Calculated properties

W2SiC (space group Pmm2) was studied in r2SCAN-L (remark: doubtful: it relaxed to a cell whose proportions differ from the given one's by over 8%), where its volume equals 13.1 Å³/atom.